Task: estimate the GGA-PBEsol result for Cs2AgGdBr6 [Fm-3m] (remark: the magnetic order is undecided).
Answer: largest local moment 6.87 μB, μ_0M_s 0.00 T and energy of the lowest non-ferromagnetic order relative to the ferromagnetic state 0.0 meV per magnetic atom

Task: estimate the r²SCAN result for La3CuZn2Sn3 [P-62m, hexagonal].
Answer: largest local moment 0.09 μB, μ_0M_s 0.04 T, magnitude of the spin polarisation of the Fermi-level density of states 16 % and energy of the lowest non-ferromagnetic order relative to the ferromagnetic state 0.6 meV per magnetic atom

Task: estimate the r²SCAN+U result for FeAuF4 [Pmna, orthorhombic].
Answer: largest local moment 4.07 μB, μ_0M_s 0.00 T and energy of the lowest non-ferromagnetic order relative to the ferromagnetic state -81 meV per magnetic atom

Task: estimate the r²SCAN+U result for LiMn2GaO6 [R3].
Answer: largest local moment 2.62 μB, μ_0M_s 0.75 T and energy of the lowest non-ferromagnetic order relative to the ferromagnetic state 2 meV per magnetic atom